V3OF5 in Pmn2_1 by r²SCAN (remark: the magnetic order is undecided) -> largest atomic moment 1.97 μB, magnetisation 0.88 T, lead of parallel spins over the best other order 0.0 meV per magnetic atom
Ba3Si4B4O17 in P1 by r²SCAN -> magnetic moment 0.00 μB/atom
Cs2SiSe4 in C2/m by HSE06 -> calculated least direct gap 2.97 eV
Ra2Fr3SbBr4 in R-3m by r2SCAN+rVV10 -> volume 39.9 Å³/atom
lanthanum ruthenium iodide (La2Ru2I) in P-6m2 by r2SCAN+rVV10 -> formation energy -0.68 eV/atom
lithium cadmium tin sulfide (Li2CdSnS4) in Pc by r²SCAN -> density 3.38 g/cm³, cohesive energy 3.43 eV/atom
niobium beryllium carbide (NbBeC) in P-6m2 by r²SCAN -> density 6.72 g/cm³, energy above competing phases 259 meV/atom, cohesive energy 6.20 eV/atom, states at Fermi level 0.37 per eV per atom
Y4C2Cl5 in Immm by r2SCAN+rVV10 -> volume 20.9 Å³/atom
tetragonal BiOI in P4/nmm by DD-r2SCANH with spin-orbit coupling -> calculated band gap 2.22 eV [measured: band gap = 1.78 eV (p-type)]
LuYPd2Bi2 in P-4m2 by r2SCAN+rVV10 -> density 10.26 g/cm³, energy above competing phases 1 meV/atom, cohesive energy 4.83 eV/atom, states at Fermi level 0.01 per eV per atom
barium iron oxide (Ba2Fe2O5) in I-42m by r2SCAN+rVV10 -> volume 14.6 Å³/atom
NaOCN in Ima2 by r²SCAN -> density 2.05 g/cm³, cohesive energy 5.08 eV/atom